Task: estimate the HSE06 hybrid DFT result for the B–Al complex (BN–AlB) in hexagonal BN (at the measured lattice, charge +3, spin 1/2, about Cs symmetry, nucleus: B with 3 N at 1.43 to 1.55 Å, 2.47 Å from the atom with the most spin).
Answer: ¹¹B quadrupolar coupling constant C$_Q$ 3.57 MHz, quadrupole asymmetry parameter 0.61, Voronoi atomic spin population ρ 0.027 electrons, s-orbital spin population in the atom's PAW sphere 0.002 electrons and p-projected spin magnetization within the atom's PAW sphere 0.005 electrons